Computed values

Cu2PbO3 (C2/c, No. 15) | r²SCAN+U | largest local moment: 0.65 μB | volume magnetization μ_0M: 0.00 T | FM stabilisation energy against the most favourable competing order: -10.2 meV per magnetic atom
Co2CuSe3 (P-3m1, No. 164) | r²SCAN+rVV10 | largest local moment: 1.75 μB | volume magnetization μ_0M: 0.00 T | spin polarization ratio at the Fermi energy (absolute value): 0.00 %
Co3C2 (P-3m1, No. 164) | r2SCAN | largest local moment: 1.96 μB | volume magnetization μ_0M: 1.42 T | spin polarization ratio at the Fermi energy (absolute value): 53 % | FM stabilisation energy against the most favourable competing order: 15 meV per magnetic atom
Ga2PtCoO6 (Pbcn, No. 60) | r²SCAN+U (remark: the magnetic order is undecided) | largest local moment: 2.63 μB | volume magnetization μ_0M: 0.00 T | FM stabilisation energy against the most favourable competing order: 0.0 meV per magnetic atom
VRhOF4 (P-1, No. 2) | r²SCAN+U (remark: the magnetic order is undecided) | largest local moment: 1.54 μB | volume magnetization μ_0M: 0.27 T | FM stabilisation energy against the most favourable competing order: 0.0 meV per magnetic atom
FeGeTe3 (P21/m, No. 11) | r²SCAN+rVV10 | largest local moment: 2.97 μB | volume magnetization μ_0M: 0.00 T | spin polarization ratio at the Fermi energy (absolute value): 0.00 % | FM stabilisation energy against the most favourable competing order: -33 meV per magnetic atom
Y6B (R-3m) | r2SCAN (remark: the magnetic order is undecided) | largest local moment: 0.50 μB | volume magnetization μ_0M: 0.00 T | spin polarization ratio at the Fermi energy (absolute value): 0.00 % | FM stabilisation energy against the most favourable competing order: 0.0 meV per magnetic atom
SmLa3Ca12O14 (P4mm, No. 99) | r2SCAN (remark: 4f moments left out) | largest local moment: 0.14 μB | volume magnetization μ_0M: 0.03 T | spin polarization ratio at the Fermi energy (absolute value): 36 %
Ni2NdSbO6 (C2/m, No. 12) | r²SCAN+U+rVV10 (remark: 4f moments left out) | largest local moment: 1.64 μB | volume magnetization μ_0M: 0.00 T | FM stabilisation energy against the most favourable competing order: -22 meV per magnetic atom
TiInO3 (P63/mmc, No. 194) | r²SCAN+U (remark: the magnetic order is undecided) | largest local moment: 0.30 μB | volume magnetization μ_0M: 0.09 T | spin polarization ratio at the Fermi energy (absolute value): 49 % | FM stabilisation energy against the most favourable competing order: 3 meV per magnetic atom
SrFe6WO13 (Fm-3) | r²SCAN+U | largest local moment: 3.85 μB | volume magnetization μ_0M: 0.00 T | FM stabilisation energy against the most favourable competing order: -147.5 meV per magnetic atom
FeMn2P (Pmmm, No. 47) | r2SCAN | largest local moment: 3.41 μB | volume magnetization μ_0M: 0.53 T | spin polarization ratio at the Fermi energy (absolute value): 24 % | FM stabilisation energy against the most favourable competing order: -99 meV per magnetic atom
Hf2NiSrO6 (P212121, No. 19) | r²SCAN+U (remark: the magnetic order is undecided) | largest local moment: 1.70 μB | volume magnetization μ_0M: 0.18 T | FM stabilisation energy against the most favourable competing order: 0.0 meV per magnetic atom
Ca7Ni13 (Pmna) | r2SCAN (remark: the magnetic order is undecided) | largest local moment: 0.25 μB | volume magnetization μ_0M: 0.07 T | spin polarization ratio at the Fermi energy (absolute value): 16 % | FM stabilisation energy against the most favourable competing order: 0.0 meV per magnetic atom
Co8AsP7O28 (P1, No. 1) | r²SCAN+U (remark: the magnetic order is undecided) | largest local moment: 2.65 μB | volume magnetization μ_0M: 0.00 T | FM stabilisation energy against the most favourable competing order: -3 meV per magnetic atom
In2Ca2SrN4 (P21/m, No. 11) | r2SCAN | largest local moment: 0.24 μB | volume magnetization μ_0M: 0.00 T | spin polarization ratio at the Fermi energy (absolute value): 0.00 % | FM stabilisation energy against the most favourable competing order: -60 meV per magnetic atom
CdNi2O4 (I41/amd) | r²SCAN+U | largest local moment: 1.03 μB | volume magnetization μ_0M: 0.30 T | FM stabilisation energy against the most favourable competing order: 2 meV per magnetic atom
Sc7N (P63/mmc, No. 194) | r2SCAN (remark: the magnetic order is undecided) | largest local moment: 0.47 μB | volume magnetization μ_0M: 0.25 T | spin polarization ratio at the Fermi energy (absolute value): 10 % | FM stabilisation energy against the most favourable competing order: 0.0 meV per magnetic atom
MgNi2O4 (Imma) | r²SCAN+U | largest local moment: 1.66 μB | volume magnetization μ_0M: 0.00 T | FM stabilisation energy against the most favourable competing order: -115 meV per magnetic atom
CrSi2O5 (C2/m) | r²SCAN+U | largest local moment: 2.92 μB | volume magnetization μ_0M: 0.00 T | FM stabilisation energy against the most favourable competing order: -157 meV per magnetic atom
CrHo2O5 (Pnma, No. 62) | r²SCANh (remark: 4f moments left out) | largest local moment: 1.56 μB | volume magnetization μ_0M: 0.00 T | FM stabilisation energy against the most favourable competing order: -1 meV per magnetic atom
Cr2PbBaO5 (P-1, No. 2) | r²SCAN+U | largest local moment: 2.42 μB | volume magnetization μ_0M: 0.00 T | FM stabilisation energy against the most favourable competing order: -22 meV per magnetic atom
Sn4FeMn (P4/nbm, No. 125) | r2SCAN | largest local moment: 3.56 μB | volume magnetization μ_0M: 0.00 T | spin polarization ratio at the Fermi energy (absolute value): 0.00 % | FM stabilisation energy against the most favourable competing order: -26 meV per magnetic atom
FeRhO3 (R3c) | r²SCAN+U | largest local moment: 3.88 μB | volume magnetization μ_0M: 0.00 T | FM stabilisation energy against the most favourable competing order: -123.4 meV per magnetic atom